DFT results

Cu5 S4 Y1 in P2₁/c, No. 14 | r²SCAN+rVV10 | volume 17 Å³/atom
MgZnS2 in Pmc21 | r²SCANh | net moment 0.0 μB/atom
Fe2 Ir1 Pd1 in R3̄m, No. 166 | r2SCAN meta-GGA | volume 14 Å³/atom
Ag2 O6 Sb1 Ta1 in R3̄, No. 148 | the RPA on the volume (on r²SCAN's orbitals) | volume by the RPA 11.92 Å³ per atom
P2O5 in Fdd2, (110) surface | r²SCAN+rVV10 | surface energy 1.1 J/m2
GdRuO4 in Pc | r2SCAN meta-GGA | volume 12 Å³/atom
Mo2 O7 Zr1 in P2₁/c, No. 14, spin-unpolarized | r²SCAN+rVV10 | volume 12 Å³/atom
FeSbO4 in Cmmm | r²SCAN+U+rVV10 | energy of formation -1.7 eV/atom
Ti5MoAl2 in P-4m2 | DFT (PBEsol) | net moment 0.0 μB/atom
La2ZnRhSe6 in P-1, no spin | r²SCAN+rVV10 | density 6.72 g/cm³ | cohesive energy 4.65 eV/atom
SrLa2NiTe5 in P21/m | r2SCAN meta-GGA | volume 33 Å³/atom
As2 Bi4 S3 in C2/m, No. 12 | r²SCAN+rVV10 | density 7.30 g/cm³ | energy above competing phases 46 meV/atom | cohesive energy 3.06 eV/atom
MgCo3Zn2 in P3m1 | r2SCAN meta-GGA | volume 13 Å³/atom
Ni6 Pd1 Pt1 in Fm3̄m, No. 225 | r2SCAN meta-GGA | volume 12 Å³/atom
Y2CoSnO6 in P21/c | HSE06+D3 | largest atomic moment 2.62 μB | lead of parallel spins over the best other order -3 meV per magnetic atom
C2 Fe1 Ho1 in Cc, No. 9 | r2SCAN meta-GGA (remark: 4f moments left out) | largest atomic moment 1.51 μB | magnetisation 0.00 T | size of the spin polarisation at Fermi level 0.00 % | lead of parallel spins over the best other order -84 meV per magnetic atom